- Zr2PdPtIn4 in P4/mmm: PBEsol DOS within ~0.4 eV of E<sub>F</sub> 0.457 states/eV per atom, ΔH<sub>mix</sub> relative to ZrPdIn<sub>2</sub> (P4/mmm) and ZrPtIn<sub>2</sub> (P4/mmm) -5.954 meV/atom
- YScZnIn in F-43m, neutral In vacancy, 32-atom cell: PBEsol DOS within ~0.4 eV of E<sub>F</sub> 0.844 states/eV per atom
- Sr<sub>2</sub>Ag<sub>4</sub>In<sub>3</sub>Al in P-4m2: OFR2 DOS within ~0.4 eV of E<sub>F</sub> 0.500 states/eV per atom
- LaNiCu<sub>11</sub> in P-1, neutral Ni-on-Cu antisite (Ni<sub>Cu</sub>) (next to 8 Cu and 2 Ni), 26-atom cell: HSE03 DOS within ~0.4 eV of E<sub>F</sub> 0.308 states/eV per atom
- Ca<sub>3</sub>Pt<sub>4</sub>Zn<sub>7</sub> in P-1, Mg-on-Zn substitution (Mg<sub>Zn</sub>) (next to 3 Pt and 5 Zn), 1 in 14: PBEsol DOS within ~0.4 eV of E<sub>F</sub> 0.387 states/eV per atom
- Zr<sub>2</sub>Pt<sub>3</sub>Se<sub>10</sub> in P-3m1, neutral Se-on-Pt antisite (Se<sub>Pt</sub>) (site 2 of 2), 45-atom cell: MVS DOS within ~0.4 eV of E<sub>F</sub> 0.120 states/eV per atom
- Ir4MgCd2Si in Amm2: r²SCAN+SOC DOS within ~0.4 eV of E<sub>F</sub> 0.414 states/eV per atom
- Si7C3 in I-4m2, neutral Si vacancy (site 2 of 4), 50-atom cell: PBEsol DOS within ~0.4 eV of E<sub>F</sub> 0.123 states/eV per atom
- SrGa<sub>6</sub> in P4/mmm, neutral Ga vacancy defect (v<sub>Ga</sub>) (5-fold site), 28-atom cell: PBEsol DOS within ~0.4 eV of E<sub>F</sub> 0.350 states/eV per atom
- V<sub>5</sub>RuSi<sub>2</sub> in P-4m2, neutral vanadium vacancy defect (Va<sub>V</sub>) (site 2 of 2), 32-atom cell: LDA DOS within ~0.4 eV of E<sub>F</sub> 0.731 states/eV per atom
- TaMo<sub>3</sub>Se<sub>8</sub> in Pm, As-on-Se substitution (As<sub>Se</sub>) (site 7 of 8), 12.5% As: optB88-vdW (remark: doubtful: the average over energy may be far from the value at the Fermi level itself, and can even change the other way) DOS within ~0.4 eV of E<sub>F</sub> 0.468 states/eV per atom
- SrGe2P2 in R-3m, C substituting for P, 1 in 14: optB88-vdW DOS within ~0.4 eV of E<sub>F</sub> 0.111 states/eV per atom
- L12 Ni<sub>3</sub>Sn, Ge-on-Ni substitution (Ge<sub>Ni</sub>), 1 in 24: LDA DOS within ~0.4 eV of E<sub>F</sub> 0.613 states/eV per atom
- TaFePd<sub>14</sub> in P4/mmm, neutral Pd vacancy defect (v<sub>Pd</sub>) (site 5 of 5), 32-atom cell: r2SCAN DOS within ~0.4 eV of E<sub>F</sub> 0.853 states/eV per atom, spin polarisation near the Fermi level -13.96 %, total spin magnetic moment of the cell 9.075 μB, max. atomic spin moment m<sub>s</sub> 3.527 μB
- Y<sub>2</sub>Pd<sub>5</sub>Ag in I4/mmm, Mg-on-Ag substitution (Mg<sub>Ag</sub>), 1 in 4: PBEsol (remark: doubtful) DOS within ~0.4 eV of E<sub>F</sub> 0.153 states/eV per atom
- Co<sub>2</sub>HfSi<sub>2</sub> in I4/mmm, Ge-on-Co substitution (Ge<sub>Co</sub>), 1 in 10: r²SCAN+rVV10 DOS within ~0.4 eV of E<sub>F</sub> 0.491 states/eV per atom
- ScAgZn<sub>2</sub> in F-43m: r²SCAN+SOC DOS within ~0.4 eV of E<sub>F</sub> 0.391 states/eV per atom
- 2H-tantalum diselenide: LDA DOS within ~0.4 eV of E<sub>F</sub> 0.670 states/eV per atom
- Ca<sub>2</sub>Pd<sub>3</sub>Ag in R-3m: LAK DOS within ~0.4 eV of E<sub>F</sub> 0.386 states/eV per atom
- D022 vanadium trialuminide in I4/mmm, As-on-vanadium substitution (As<sub>V</sub>), 1 in 9: PBEsol DOS within ~0.4 eV of E<sub>F</sub> 0.375 states/eV per atom
- Ca<sub>2</sub>Au<sub>3</sub>InAl<sub>4</sub> in P-4m2, neutral interstitial N atom (N<sub>i</sub>), 30-atom cell: BEEF-vdW DOS within ~0.4 eV of E<sub>F</sub> 0.406 states/eV per atom
- chrome carbide (Cr<sub>3</sub>C<sub>2</sub>) in R-3c: mBEEF DOS within ~0.4 eV of E<sub>F</sub> 1.048 states/eV per atom
- Cu<sub>3</sub>AsS<sub>4</sub> in P-43m: r²SCAN-L DOS within ~0.4 eV of E<sub>F</sub> 0.388 states/eV per atom
- AuCu6In in P-6m2, neutral Cu vacancy (site 1 of 2), 24-atom cell: PBEsol DOS within ~0.4 eV of E<sub>F</sub> 0.292 states/eV per atom